Computed values

Compound  Symmetry  System  Theory  Remark  Result
SiH2I2* → SiHI2* + H* over Ni-terminated δ-phase Ni2Si(100) (setting b < a < c) carrying 22.9 Ni atoms nm⁻²  -  in-plane cell area 1.05 nm²  r2SCAN+rVV10//rev-vdW-DF2  not checked against measurements; may include the slab's own magnetism; it may split as it lands; an adsorbed state may be short-lived  ΔE_r (each adsorbed species calculated separately) -1.94 eV
Si vacancy with added 2 H near the interface of amorphous SiO2 on amorphous InGaZnO4  -  in the amorphous SiO2, 1.8 Å away from interface 1  HSE  one site in one model; a metastable level; includes a wider rearrangement of the stack; this method missed its lab check  ε(+2/+1) − E_VBM, a-InGaZnO4 1.64 eV; ε(+1/0) − E_VBM, a-InGaZnO4 1.54 eV
RhAl (rhodium aluminide)  Pm-3m  V_Rh–P complex  PBEsol on rescaled r2SCAN geometries  not checked against measurements; the small cell strains the interstitial, raising its energy  base-10 logarithm of the number of vacancies per host atom needed to bind half of the phosphorus atoms at 100 °C -55.3; base-10 logarithm of the number of vacancies per host atom needed to bind half of the phosphorus atoms at 400 °C -30.7; base-10 logarithm of the number of vacancies per host atom needed to bind half of the phosphorus atoms at 800 °C -19.4
AlN(0001) covered with H  -  neutral Sb atom on N's site, H on three of every four top atoms, 1.00 nm² cell  HSE06-D3(BJ)//r2SCAN+rVV10  r2SCAN+rVV10 missed its lab check; includes a rearrangement of the surface  segregation energy from the sixth atomic layer to the fourth atomic layer (negative if favourable) -0.84 eV
oxidation by aqueous H2O2 plus NH3 of the Si-Si back bond of SiH2-Si on an edge of an H-capped Si10 cluster ((100) model)  -  stepwise oxidation mechanism, with 3 additional explicit waters, etchant as a preformed complex at 1 M  ωB97M-V/C-PCM//B3LYP-D4  this method missed its lab check  relative Gibbs energy of the pre-reactive complex (25 °C, separated reactants as zero) 35.5 kJ mol⁻¹; ΔG‡(TS1) vs. separated reactants (Si–O formation, 25 °C) 62.1 kJ mol⁻¹; relative Gibbs energy of the intermediate adduct (25 °C, separated reactants taken as zero) 50.4 kJ mol⁻¹; relative Gibbs energy of TS2 at 25 °C (forming Si-O, breaking Si-Si and O-O, transferring H, separated reactants = 0) 89.5 kJ mol⁻¹; free energy of the product complex with respect to the isolated reactants at 25 °C -426.7 kJ mol⁻¹
SnSiSeTe in SnS-type monolayer form, Si and Se up, Sn and Te down  -  P1 structure, lowest found in a 2×2 supercell, polar-phase lattice parameters  r2SCAN+rVV10  not checked against measurements; only roughly relaxed, and may have returned to the polar or another known form  absolute electrostatic potential step across it 0.67 V; vertical centre-to-centre distance between the highest and lowest atoms 3.73 Å
amorphous InGaZnO4 with 6.9 OH per nm²  -  band of the bend of OH bonded to Ga and In (the lower in wavenumber of 2 such; one mode per cell) at the reacting site after the step O-H* + O-MoO2Cl* → (O)2MoO2* + HCl (earlier: MoO2Cl2 binds at O-H and loses Cl as HCl), 1.2 nm² cell  r2SCAN+rVV10  such values missed their lab check in r2SCAN+rVV10; one small patch, and a learned potential made the glass; the product may have lower forms  harmonic frequency 737 cm^-1; harmonic wavenumber after deuteration (H → D) 543 cm^-1
zinc-blende ZnSe  -  point defect N_Se, net charge -1 per defect, number density 1 x 10^20/cm^3, scattering by free charge carriers excluded  r2SCAN + T-matrix and Boltzmann transport  this method missed its lab check on dopants that give free carriers; the defect's scattering is probably a little low  lattice thermal conductivity at room temperature with defect scattering from force-constant changes only 15.0 W/mK